splitting of Si(CH3)2(OH)* into co-products Si(CH3)2* and OH* on the (110) face of tungsten by rev-vdW-DF2 (remark: not checked against measurements) -> ΔE of reaction with adsorbates at infinite separation -0.12 eV
low-cristobalite SiO2(101) with 4.9 single silanol groups per square nanometre, reaction O-Sn(NMe2)3* → O-SnH(NMe2)2* + MeN=CH2 (β-hydride elimination; following O-H* + Sn(NMe2)4 → O-Sn(NMe2)3* + HNMe2; the grafted Sn is bonded to one O of the surface), 1.63 nm² slab cell by HSE06-D3(BJ)//r2SCAN+rVV10 (remark: not checked against measurements) -> reaction energy to separated products at the most favourable site found 1.40 eV
AlBrI3* ⟶ AlBrI2* + I* at the Al-terminated (110) facet of γ-phase TiAl by r2SCAN+rVV10//rev-vdW-DF2 (remark: this method puts whole depositions too far uphill; the slab's lower magnetic state isn't used) -> ΔE of reaction with adsorbates at infinite separation -0.69 eV
Ru(0001) with 1.0 Cl/nm² on the terrace, etch step *RuO2 + *Cl → RuO2Cl(g) (the Ru is an adatom, and takes Cl from the terrace), lateral cell area of 1.01 nm² by RPBE//r2SCAN+rVV10 (remark: not checked against measurements; a structure isn't fully relaxed; its electronic state is in doubt) -> energy change of the surface reaction up to the adsorbed products, without desorption 1.01 eV
the reaction TiF4* + Si* → TiF3* + SiF* on Si-terminated C49-TiSi2(021) (axes a < c < b) by r2SCAN+rVV10//rev-vdW-DF2 (remark: this method puts whole depositions too far uphill; the surface itself rearranges) -> ΔE of reaction with adsorbates at infinite separation -1.41 eV
the reaction MoO2Cl* → MoO2* + Cl* on Mo(110) by optB88-vdW//rev-vdW-DF2 (remark: this method puts whole depositions too far uphill) -> ΔE of reaction with adsorbates at infinite separation -0.46 eV
Si(111) covered by 1 ML H (one per top Si atom), etch step (*Si)2Si(OH)2 + H2O2(g) → (*Si)Si(OH)3 + *Si(OH) (H2O2 breaking the Si-Si back bond; once the site has reacted with 1 H2O), lateral cell area of 1.15 nm² by HSE06-D3(BJ)//r2SCAN+rVV10 (remark: not checked against measurements) -> ΔE_rxn (separated reactants → product) -4.41 eV
conversion of adsorbed MoF6 and adsorbed SiH3 into adsorbed MoF5 and adsorbed SiH3F on Si-terminated Mo3Si(110) by RPBE//rev-vdW-DF2 (remark: this method puts whole depositions too far uphill) -> ΔE of reaction with adsorbates at infinite separation -1.05 eV
reaction Rh(cod)(Cp)* → Rh(cod)* + (Cp)* on Rh(211), cod: 1,5-cyclooctadiene by r2SCAN+rVV10//rev-vdW-DF2 (remark: this method puts whole depositions too far uphill; the slab's lower magnetic state isn't used) -> ΔE of reaction with adsorbates at infinite separation -1.64 eV
RuH(PF3)2* → RuH(PF3)* + PF3* on Al-terminated RuAl(100) by RPBE//rev-vdW-DF2 (remark: this method puts whole depositions too far uphill; an adsorbate has partly split) -> ΔE of reaction with adsorbates at infinite separation 0.30 eV
hydrogen-terminated 4H-SiC(0001) surface with one H bonded to each topmost Si, reaction Si-H* + Ru(EtCp)2 → Si-Ru(EtCp)* + EtCpH (Ru(EtCp)2 = bis(ethylcyclopentadienyl)ruthenium), lateral cell area: 0.98 nm² by r2SCAN+rVV10 (remark: not checked against measurements; on the hexagonally stacked one of this polytype's two terraces; the gaseous product is hardly bound there) -> reaction energy before product desorption, relative to the separated reactants 2.74 eV
MoO2Br2* → MoOBr2* + O* on the Si-terminated (10-11) surface of hexagonal MoSi2 by rev-vdW-DF2 (remark: this method puts whole depositions too far uphill) -> ΔE of reaction with adsorbates at infinite separation -0.51 eV
amorphous HfO2 with 6.7 OH per nm², reaction Ru(dmbd)(CO)3 → Ru(dmbd)(CO)2* + CO (Ru(dmbd)(CO)3 = tricarbonyl(2,3-dimethylbutadiene)ruthenium), 1.19 nm² cell by ωB97M-V//r2SCAN+rVV10 (remark: not checked against measurements; one patch of a glass that a learned potential made; other bonds change too) -> reaction energy before product desorption, relative to the separated reactants -0.02 eV, reaction energy including product desorption, relative to the separated reactants 0.15 eV, desorption energy E_des of the gas-phase product 0.17 eV
bare Ir(111), reaction NMe2* + H* → HNMe2 (ligand's removal by adsorbed hydrogen; following HNMe2 → NMe2* + H*), 1.02 nm² cell by rev-vdW-DF2//r2SCAN+rVV10 (remark: not checked against measurements) -> net reaction energy to the desorbed, separated products 0.94 eV, pre-desorption reaction energy (to adsorbed products) -0.52 eV, desorption energy E_des (gaseous product) 1.46 eV
MoO2(NH)Br* + H* → MoO2(NH)* + HBr* on the Mo/N-terminated β-Mo2N(001) surface by optB88-vdW//rev-vdW-DF2 (remark: this method puts whole depositions too far uphill; the program warned about an electronic state) -> ΔE of reaction with adsorbates at infinite separation 2.09 eV
breakdown of CHCCC already adsorbed on Al-terminated θ-CuAl2(001) into co-products CCC* and CH* by RPBE//rev-vdW-DF2 (remark: not checked against measurements; the surface itself rearranges) -> ΔE of reaction with adsorbates at infinite separation 0.06 eV